First-principles data

crystal, system, functional, remark, result
"GaP:Ge (F-43m, [Ge] = 1.5×10²¹ cm⁻³, 6.25% of the Ga sublattice)", "neutral dopants arranged periodically, fixed undoped r2SCAN cell, without spin-orbit interaction", r2SCAN, not checked against measurements, "E_V(doped) − E_V(undoped) with the host cores aligned -0.068 eV; fraction of spectral weight preserved at the valence band edge 99 %; Ge-projected weight of the valence-band edge 1.0 %; conduction-band shift ΔE_c relative to the undoped crystal, aligned at the host cores -0.178 eV; CBM spectral weight 80 %; Ge contribution to the conduction band minimum 14 %"
heavily doped GaP (F-43m) with 3.12% substitution of P by Ge ([Ge] = 7.7×10²⁰ cm⁻³), "neutral dopants arranged periodically, fixed undoped r2SCAN cell, without spin-orbit interaction", HSE06 on r2SCAN geometries, not checked against measurements, "E_V(doped) − E_V(undoped) with the host cores aligned 0.228 eV; fraction of spectral weight preserved at the valence band edge 85 %; Ge-projected weight of the valence-band edge 9.7 %; conduction-band shift ΔE_c relative to the undoped crystal, aligned at the host cores 0.042 eV; CBM spectral weight 99 %; Ge contribution to the conduction band minimum 0.6 %"
2H-MoSe2 (P63/mmc) with P on 1% of the Se sites (3.2×10²⁰ cm⁻³), "bulk layered crystal, periodic array of neutral dopants, at the undoped r2SCAN+rVV10 lattice, no spin-orbit coupling", LAK on r2SCAN+rVV10 geometries, not checked against measurements, "E_V(doped) − E_V(undoped) with the host cores aligned 0.064 eV; fraction of spectral weight preserved at the valence band edge 90 %; P-projected weight of the valence-band edge 3.2 %; difference in valence band edge energy between spin channels (minority minus majority) 0.023 eV; conduction-band shift ΔE_c relative to the undoped crystal, aligned at the host cores 0.016 eV; CBM spectral weight 99 %"
Zn2SnO4 (P4122) with Ti on 6.25% of the Zn sites (1.5×10²¹ cm⁻³), "periodic array of neutral dopants, site beside 6 O, at the undoped r2SCAN lattice, site symmetry 2, no spin-orbit coupling", LAK on r2SCAN geometries, not checked against measurements, "E_V(doped) − E_V(undoped) with the host cores aligned -0.092 eV; fraction of spectral weight preserved at the valence band edge 87 %; Ti-projected weight of the valence-band edge 0.2 %; difference in valence band edge energy between spin channels (minority minus majority) 0.001 eV; conduction-band shift ΔE_c relative to the undoped crystal, aligned at the host cores 0.000 eV; CBM spectral weight 97 %"